{"formula": "AgNO3", "sg": "R-3c", "xc": "GGA-PBEsol", "remark": "without LO-TO splitting", "top optical phonon [cm-1]": 442}
{"formula": "CsNaPdH2", "sg": "I4mm", "case": "-0.75% biaxial strain in the (001) plane", "xc": "r²SCAN", "volume [Å³/atom]": 22.2}